| Formula | Space group | System | Theory | Result |
|---|---|---|---|---|
| pyrite-type SiN₂ | - | uniaxially strained by +1% along [111] | r²SCAN | energy relative to the unstrained cell 1.986 meV/atom; uniaxial stress, positive in tension 8.684 GPa |
| orthorhombic B₃N₂P | Imm2 | biaxially strained by -0.5% in the (100) plane | SCAN+rVV10 | energy relative to the unstrained cell 1.016 meV/atom; mean in-plane stress, positive in tension -3.898 GPa |
| monoclinic GaAlS₂Se | Cm | uniaxially strained by +2.4% along [010], zero transverse strain | PET-OMAD-S (machine-learned potential) | energy relative to the unstrained cell 3.843 meV/atom; uniaxial stress, positive in tension 2.216 GPa |
| chalcopyrite AgInTe₂ | - | uniaxially strained by +2.25% along [110], zero transverse strain | PET-MAD-S 1.6 (machine-learned potential) | energy relative to the unstrained cell 3.512 meV/atom; uniaxial stress, positive in tension 1.438 GPa |
| tetragonal MgGeN₂ | I-42d | biaxially strained by -1.2% in the (110) plane | PBEsol | energy relative to the unstrained cell 3.017 meV/atom; mean in-plane stress, positive in tension -3.352 GPa |
| monoclinic Rb₂PdAsP | P2₁/m | biaxially strained by -2.4% in the (001) plane | PET-MAD-S 1.6 (machine-learned potential) | energy relative to the unstrained cell 2.959 meV/atom; mean in-plane stress, positive in tension -0.627 GPa |
| L12 TiPd₃ | - | uniaxially strained by +3% along [111] | r²SCAN | energy relative to the unstrained cell 11.40 meV/atom; uniaxial stress, positive in tension 8.124 GPa |
| Al6PAs5 | C222 | +0.75% biaxial strain in the (001) plane | PBEsol | energy relative to the unstrained cell 0.820 meV/atom; mean in-plane stress, positive in tension 0.805 GPa |
| tetragonal BeZn₃Te₄ | P-4m2 | biaxially strained by -2.4% in the (100) plane | LDA | energy relative to the unstrained cell 10.90 meV/atom; mean in-plane stress, positive in tension -2.787 GPa |
| CdSb-type ZnAs | - | uniaxially strained by -0.8% along [010] | PBEsol | energy relative to the unstrained cell 0.438 meV/atom; uniaxial stress, positive in tension -0.919 GPa |
| Pb4SSe2Te | P2/m | -0.8% biaxial strain in the (001) plane | PET-OMat-S (machine-learned potential) | energy relative to the unstrained cell 0.634 meV/atom; mean in-plane stress, positive in tension -0.420 GPa |
| tetragonal Sc₃AlN₄ | I4/mmm | biaxially strained by -0.5% in the (001) plane | mBEEF | energy relative to the unstrained cell 0.608 meV/atom; mean in-plane stress, positive in tension -2.122 GPa |